First-principles data

- In4Al2NSbAs4 (Pm): PBEsol ΔH_f -0.10 eV atom⁻¹
- cubic Sr2TiGeO6 (Fm-3m): HSE06 ΔH_f -2.80 eV atom⁻¹